Simulation summary

We ran B3LYP-D4/C-PCM on the third transition state in the aqueous cleavage of the Si-Ge bond of SiH(OH)2-GeH3 (a cluster model of SiGe) by water (3 further explicit waters, in pure water, associative path; at this point: H transfer) and found that its distance between the central Si and the leaving Ge is 4.167 angstrom and its imag. freq. (abs. value) is 517 cm-1.
When the first reaction intermediate formed when the NH2O⁻ ion cleaves the Si-Ge bond of SiH2(GeH3)-GeH3 (a model cluster for SiGe) in aqueous solution (3 further explicit waters, etchant at 1 mol/L, associative path; at this point: adduct) is calculated with B3LYP-D4/C-PCM, the distance between the central Si and the leaving Ge is 2.566 angstrom, the length of the new Si-O bond is 1.865 angstrom and the angle between the newly bound group and the leaving group at the reaction center is 174 degrees.
When TS2 of the aqueous SiH2(OH)-Ge(GeH3)3 + F⁻ reaction (Si–Ge cleavage, cluster model of SiGe) (3 further explicit waters, etchant at 1 mol/L, associative path; at this point: Si-Ge breaks) is calculated with B3LYP-D4/C-PCM, the distance between the central Si and the leaving Ge is 2.754 angstrom and the imag. freq. (abs. value) is 62 cm-1.
We ran B3LYP-D4/C-PCM on the third transition state of the Si-Ge cleavage reaction in the aqueous etching of SiGe by HF (modeled with the SiH(GeH3)(OH)-GeH3 cluster) (3 further explicit waters, etchant at 1 mol/L, associative path; at this point: 2 H transfers) and found that its distance between the central Si and the leaving Ge is 4.224 angstrom and its imag. freq. (abs. value) is 1080 cm-1.
When the fourth intermediate in the aqueous cleavage of the Si-Ge bond of SiF3-GeH3 (a cluster model of SiGe) by OH⁻ (3 further explicit waters, etchant at 1 mol/L, associative path; at this point: with the bond broken and a new group on the center) is calculated with B3LYP-D4/C-PCM, the distance between the central Si and the leaving Ge is 4.399 angstrom.
We ran B3LYP-D4/C-PCM on the fourth transition state in the aqueous cleavage of the Si-Ge bond of SiF3-GeH3 (a cluster model of SiGe) by F⁻ (3 further explicit waters, etchant at 1 mol/L, associative path; at this point: 2 H transfers) and found that its distance between the central Si and the leaving Ge is 6.041 angstrom and its imag. freq. (abs. value) is 451 cm-1.
We ran B3LYP-D4/C-PCM on the third transition state in the aqueous cleavage of the Si-Ge bond of Si(GeH3)(OH)2-GeH3 (a cluster model of SiGe) by water (helped by ethylenediamine) (3 further explicit waters, etchant at 1 mol/L, associative path; at this point: H transfer) and found that its distance between the central Si and the leaving Ge is 4.115 angstrom and its imag. freq. (abs. value) is 1434 cm-1.
We ran B3LYP-D4/C-PCM on the third transition state in the aqueous cleavage of the Si-Ge bond of SiH(GeH3)(OH)-GeH3 (a cluster model of SiGe) by F⁻ (3 further explicit waters, etchant at 1 mol/L, associative path; at this point: H transfer) and found that its distance between the central Si and the leaving Ge is 4.127 angstrom and its imag. freq. (abs. value) is 1177 cm-1.
We ran B3LYP-D4/C-PCM on the first reaction intermediate formed when the NH2O⁻ ion cleaves the Si-Ge bond of Si(GeH3)(OH)2-GeH3 (a model cluster for SiGe) in aqueous solution (3 further explicit waters, etchant at 1 mol/L, associative path; at this point: adduct) and found that its distance between the central Si and the leaving Ge is 2.593 angstrom.